DFT results

K2SnP2 [Ibam], gap: HSE06, wavelength: 589, thickness: 500 by r²SCAN+rVV10 with independent particles and HSE06's gap, where absorption reaches 1 per μm (remark: by direct transitions alone, 0.33 eV above the indirect gap) → photon energy at α = 1 × 10⁴ cm⁻¹ 2.49 eV
Mg5 S4 Se1 [I4/mmm] by r²SCAN → single-particle level of the hole polaron measured from the VBM 0.61 eV, energy gain upon hole self-trapping 0.03 eV
CaLaPd [Cmcm], (010) surface by r²SCAN+rVV10 → work function 2.72 eV
Sc4TaN5 [C2/m] by r²SCAN+rVV10 → V/N 11.0 Å³ per atom